ordered ZnS₀.₅Se₀.₅ (space group P3m1, No. 156), under an applied pressure of 1 GPa
functional: DFT-PBE
lattice parameter a: 3.928 Å
lattice parameter c: 12.87 Å
density: 4.669 g/cc
nearest-neighbor distance averaged over all atoms: 2.386 Å
minimum first-shell coordination distance d_min of Se: 2.435 Å
longest Se–X distance (X = first-shell neighbor): 2.474 Å